With ωB97M-V/C-PCM//B3LYP-D4, we obtain for the aqueous oxidation of the Si-H bond of Si(SiH3)(PH2)(OH)-H (a cluster model of silicon with phosphorus) by H2O2 (+3 explicit H₂O, c(etchant) = 1 mol/L, stepwise oxidation, alternative to the most favorable path found) (remark: this method missed its lab check; probably too high, as this functional overestimates saddles with a long O-O bond) a free energy of activation ΔG_act (25 °C, max. rise from reactants or any prior minimum) of 128.2 kJ/mol.

Calculations on the aqueous Si(OH)F2-OSiH3 + F⁻ reaction (Si–O cleavage, SiO2 cluster model) (plus 3 explicit H2O, etchant conc. 1 M, proceeding associatively) with DLPNO-CCSD(T)/CBS//B3LYP-D4 plus ωB97M-V/SMD solvation (remark: this method missed its lab check) yield a free energy of activation ΔG_act (25 °C, max. rise from reactants or any prior minimum) of 81.4 kJ/mol and a decadic logarithm of the Eyring–Polanyi rate per bond in s⁻¹ at 25 °C with etchant at 1 mol dm⁻³ of -1.5.